Task: estimate the r2SCAN+rVV10 result for S substituting for O (next to 3 Lu) in ScLuY₂O₆ (P6̄m2) (1 in 18) (remark: doubtful: it includes the strain energy of another functional's geometry).
Answer: ΔE_sub 4.50 eV

Q: What does r2SCAN meta-GGA give for a (101) slab of Ru₃Ti₂Sc (P4/mmm) (11.7 Å film)?
A: The average DOS within approximately ±0.2 eV of the Fermi level is 0.412 states/eV per atom.

Task: estimate the r2SCAN meta-GGA result for Sn substituting for Si (6-fold site) in Zr₁₀Si₇ (P3̄1m) (1 in 21).
Answer: lattice parameter a 8.130 Å, c-axis lattice parameter 5.681 Å, mean distance between the dopant and its 6 nearest neighbours 2.739 Å and volumetric strain based on volume per atom 0.987 %

Q: What does HSE12s give for V₅TiSb₂ (P4̄m2)?
A: The average DOS within approximately ±0.4 eV of the Fermi level is 0.602 states/eV per atom.